Simulation summary

Crystal  System  Theory  Remark  Result
splitting of the silicon model compound Si(OH)3-SiF3 at the Si-Si bond by the HF2⁻ anion in water  microsolvated by 3 extra waters, 1 mol/L etchant, associative route  ωB97M-V/C-PCM//B3LYP-D4  this method missed its lab check; the change with temperature is unreliable  log₁₀(k_TST/s⁻¹) per bond (80 °C, [etchant] = 1 M) 7.9
aqueous-phase Si–O bond cleavage of Si(NH2)3–OSiH3 (silicon oxynitride cluster) involving two HF  3 additional explicit water molecules, 1 M preassociated etchant, associative pathway  LC-ωPBE-D3(BJ)/SMD//B3LYP-D4  this method missed its lab check; the change with temperature is unreliable; probably overstates the barrier, as another protonated group would leave first  log10 of the Eyring rate constant per bond (s⁻¹) at 80 °C and 1 M preassociated etchant 1.2
aqueous cleavage of the Si-N bond of Si(OSi(OH)3)(OH)2-NHSiH3 (a cluster model of nitride with silica on it) by H2PO4⁻  microsolvated by 3 extra waters, 1 mol/L etchant, associative route  r2SCAN-D4/SMD//B3LYP-D4  this method missed its lab check; the change with temperature is unreliable; ωB97M-V's Si-N barriers are far below those from measured etch rates  log₁₀(k_TST/s⁻¹) per bond (80 °C, [etchant] = 1 M) 6.2; log₁₀(k_TST/s⁻¹) per bond (160 °C, [etchant] = 1 M) 6.1
H3PO4-promoted aqueous hydrolysis of the Si-Si bond of SiH(OH)2-SiH3 (Si cluster model)  1 M etchant, +3 explicit H2O, direct reaction, no adduct formed  r2SCAN-D4/SMD//B3LYP-D4  this method missed its lab check; the change with temperature is unreliable  log₁₀(k_TST/s⁻¹) per bond (80 °C, [etchant] = 1 M) -2.7; log₁₀(k_TST/s⁻¹) per bond (160 °C, [etchant] = 1 M) -1.7
the aqueous oxidation of the Ge-Ge bond of Ge(OH)F2-GeH3 (a cluster model of germanium) by HO2⁻  3 further explicit waters, etchant at 1 mol/L, multistep oxidation  ωB97M-V/C-PCM//B3LYP-D4  this method missed its lab check; the change with temperature is unreliable; B3LYP-D4 and ωB97M-V disagree, so the saddle may be misplaced; probably too high, as this functional overestimates saddles with a long O-O bond; ωB97M-V's barriers for Ge and SiGe are far above those from measured etch rates  log₁₀(k_TST/s⁻¹) per bond (80 °C, [etchant] = 1 M) 0.3
the aqueous oxidation of the Si-Ge bond of Si(GeH3)2(OH)-GeH3 (a cluster model of SiGe) by H2O2 with HF  3 further explicit waters, etchant at 1 mol/L, its parts already together, multistep oxidation  ωB97M-V/C-PCM//B3LYP-D4  this method missed its lab check; the change with temperature is unreliable; a structure keeps a stray imaginary mode; ωB97M-V's barriers for Ge and SiGe are far above those from measured etch rates  log10 of the Eyring rate constant per bond (s⁻¹) at 80 °C and 1 M preassociated etchant -3.3
Ti-N bond breaking by aqueous HF etchant on surface-oxidized Ti nitride (surface cluster model TiF3-NHTi(OH)3)  3 additional explicit H₂O, etchant at 1 mol L⁻¹, path starting with binding of the new group at the metal center  LC-ωPBE-D3(BJ)/SMD//B3LYP-D4  this method missed its lab check; the change with temperature is unreliable; the metal has fewer neighbors than in many solids, so may react far more easily than its film; the metal may hold too few waters; ωB97M-V's barriers on metals are below measured ones; forms with a further bridge, which can be much lower, were left out  log₁₀(k_TST/s⁻¹) per bond (80 °C, [etchant] = 1 M) 7.3
aqueous In–As oxidation reaction between Br2 and the In(OH)2(H2O)–AsH2 molecular cluster model of InAs  explicit solvation by 3 extra waters, 1 molar etchant, oxidation in more than one elementary step  PBE0-D3(BJ)/SMD//B3LYP-D4  this method missed its lab check; the change with temperature is unreliable; rough, as its top isn't a saddle; the metal has fewer neighbors than in many solids, so may react far more easily than its film; the metal may hold too few waters; ωB97M-V's barriers on metals are below measured ones  log₁₀(k_TST/s⁻¹) per bond (80 °C, [etchant] = 1 M) 10.5
aqueous Ge–O bond hydrolysis in the SiGe oxide cluster model Ge(OH)F2-OSiH3  3 additional explicit water molecules, pure water, associative mechanism  r2SCAN-D4/SMD//B3LYP-D4  this method missed its lab check; the change with temperature is unreliable  log10(k_Eyring/s⁻¹) per bond at 80 °C in pure water 8.2; log10(k_Eyring/s⁻¹) per bond at 160 °C in pure water 9.0
aqueous cleavage of the Si-O bond of SiH2(SiH3)-OH (a cluster model of silicon) by OH⁻  microsolvated by 3 extra waters, 1 mol/L etchant, associative route  ωB97M-V/C-PCM//B3LYP-D4  this method missed its lab check; the change with temperature is unreliable  log₁₀(k_TST/s⁻¹) per bond (80 °C, [etchant] = 1 M) 5.5
the aqueous oxidation of the Ga-As bond of Ga(OH)2(H2O)-AsH2 (a cluster model of GaAs) by H2O2  1 further explicit water, etchant at 1 mol/L, multistep oxidation  PBE0-D3(BJ)/SMD//B3LYP-D4  this method missed its lab check; B3LYP-D4 and ωB97M-V disagree, so the saddle may be misplaced; the metal has fewer neighbors than in many solids, so may react far more easily than its film; the metal may hold too few waters; ωB97M-V's barriers on metals are below measured ones  log₁₀(k_TST/s⁻¹) per bond (25 °C, [etchant] = 1 M) -4.4
aqueous cleavage of the Si-O bond of Si(CH2NH2)(OH)2-OSiH3 (a cluster model of a low-k film or a silane's monolayer) by HF with H3O⁺  3 additional explicit water molecules, 1 M preassociated etchant, associative pathway  ωB97M-V/C-PCM//B3LYP-D4  this method missed its lab check; the change with temperature is unreliable  log10 of the Eyring rate constant per bond (s⁻¹) at 80 °C and 1 M preassociated etchant 8.0
aqueous-phase Si–C scission by H3PO4 in the Si(OH)F2-CH2SiH3 cluster model of SiC or SiCO  microsolvated by 3 extra waters, 1 mol/L etchant, associative route  ωB97M-V/C-PCM//B3LYP-D4  this method missed its lab check; the change with temperature is unreliable  log₁₀(k_TST/s⁻¹) per bond (80 °C, [etchant] = 1 M) -13.2; log₁₀(k_TST/s⁻¹) per bond (160 °C, [etchant] = 1 M) -10.5
the aqueous cleavage of the Ga-N bond of Ga(OH)F(H2O)-NHGa(OH)2(H2O) (a cluster model of GaN) by acid hydrolysis with H3O⁺  3 further explicit waters, etchant at 1 mol/L, hydrolysis  r2SCAN-D4/SMD//B3LYP-D4  this method missed its lab check; the change with temperature is unreliable; the metal has fewer neighbors than in many solids, so may react far more easily than its film; the metal may hold too few waters; ωB97M-V's barriers on metals are below measured ones; forms with a further bridge, which can be much lower, were left out  log₁₀(k_TST/s⁻¹) per bond (80 °C, [etchant] = 1 M) 2.2; log₁₀(k_TST/s⁻¹) per bond (160 °C, [etchant] = 1 M) 4.3
the aqueous cleavage of the Ge-F bond of Ge(OH)3-F by F⁻  3 further explicit waters, etchant at 1 mol/L, associative path  DLPNO-CCSD(T)/CBS//B3LYP-D4 plus ωB97M-V/SMD solvation  this method missed its lab check; the change with temperature is unreliable  log₁₀(k_TST/s⁻¹) per bond (80 °C, [etchant] = 1 M) 7.2
TaO(OH)2–OTaO(OH)2 + H3O⁺(aq) (Ta–O acid hydrolysis, Ta2O5 cluster model)  explicit solvation by 3 extra waters, 1 molar etchant, hydrolytic mechanism  r2SCAN-D4/SMD//B3LYP-D4  this method missed its lab check; the change with temperature is unreliable; the metal has fewer neighbors than in many solids, so may react far more easily than its film; the metal may hold too few waters; ωB97M-V's barriers on metals are below measured ones; forms with a further bridge, which can be much lower, were left out  log₁₀(k_TST/s⁻¹) per bond (80 °C, [etchant] = 1 M) 2.6; log₁₀(k_TST/s⁻¹) per bond (160 °C, [etchant] = 1 M) 4.4
aqueous reaction SiF3-NHSiH3 + F⁻ (Si–N cleavage, SiN_x cluster model)  microsolvated by 4 extra waters, 1 mol/L etchant, associative route  DLPNO-CCSD(T)/CBS//B3LYP-D4 plus ωB97M-V/SMD solvation  this method missed its lab check; the change with temperature is unreliable; ωB97M-V's Si-N barriers are far below those from measured etch rates  log₁₀(k_TST/s⁻¹) per bond (80 °C, [etchant] = 1 M) 4.8
aqueous oxidation of the Si-Si bond of SiH(OSiH3)(SiH3)-SiH3 (a cluster model of silicon's native oxide) by H2O2 with F⁻  extra explicit H2O: 3, etchant: 1 M and preassociated, oxidation: multistep  r2SCAN-D4/SMD//B3LYP-D4  this method missed its lab check; the change with temperature is unreliable  log10 of the Eyring rate constant per bond (s⁻¹) at 80 °C and 1 M preassociated etchant 4.8
F⁻-mediated splitting of SiF3-NHSi(CH3)3 (SiCN model cluster) at its Si–N bond under aqueous conditions  microsolvated by 3 extra waters, 1 mol/L etchant, associative route  PBE0-D3(BJ)/SMD//B3LYP-D4  this method missed its lab check; the change with temperature is unreliable; ωB97M-V's Si-N barriers are far below those from measured etch rates  log₁₀(k_TST/s⁻¹) per bond (80 °C, [etchant] = 1 M) 6.1
aqueous oxidation of the Si-B bond of SiH2(OH)-BH3⁻ (a cluster model of boron-doped silicon) by H2O2 with HCl  +3 explicit H2O, [preassociated etchant] = 1 M, one-step oxidation  PBE0-D3(BJ)/SMD//B3LYP-D4  this method missed its lab check; the change with temperature is unreliable; another of the molecules may react from a side branch more easily; a lower path may exist  log10 of the Eyring rate constant per bond (s⁻¹) at 80 °C and 1 M preassociated etchant -2.4
splitting of the silicon model compound Si(SiH3)F2-SiH3 at the Si-Si bond by the HF2⁻ anion in water  microsolvated with 1 extra H2O, 1 mol·L⁻¹ etchant, associative (via adduct)  DLPNO-CCSD(T)/CBS//B3LYP-D4 plus ωB97M-V/SMD solvation  this method missed its lab check; the change with temperature is unreliable; with so few waters the barrier may be far off  log₁₀(k_TST/s⁻¹) per bond (80 °C, [etchant] = 1 M) 2.8
Si-Ge oxidation reaction of SiF3-Ge(SiH3)3 (a molecular model of SiGe) with aqueous peroxyacetic acid  explicit solvation by 3 extra waters, 1 molar etchant, oxidation in more than one elementary step  LC-ωPBE-D3(BJ)/SMD//B3LYP-D4  this method missed its lab check; the change with temperature is unreliable; ωB97M-V's barriers for Ge and SiGe are far above those from measured etch rates  log₁₀(k_TST/s⁻¹) per bond (80 °C, [etchant] = 1 M) 3.4
cleavage of the In–P bond by aqueous OH⁻ in the In(OH)2(H2O)-PH2 cluster model of InP  no added explicit waters, c(etchant) = 1 mol dm⁻³, via hydrolysis  r2SCAN-D4/SMD//B3LYP-D4  this method missed its lab check; the change with temperature is unreliable; the metal has fewer neighbors than in many solids, so may react far more easily than its film; the metal may hold too few waters; with so few waters the barrier may be far off; ωB97M-V's barriers on metals are below measured ones  log₁₀(k_TST/s⁻¹) per bond (80 °C, [etchant] = 1 M) -1.9
the aqueous cleavage of the Si-B bond of SiH2(OH)-BH3⁻ (a cluster model of boron-doped silicon) by water (helped by H3PO4)  3 further explicit waters, etchant at 1 mol/L, direct path with no adduct  r2SCAN-D4/SMD//B3LYP-D4  this method missed its lab check; the change with temperature is unreliable  log₁₀(k_TST/s⁻¹) per bond (80 °C, [etchant] = 1 M) 2.5; log₁₀(k_TST/s⁻¹) per bond (160 °C, [etchant] = 1 M) 2.6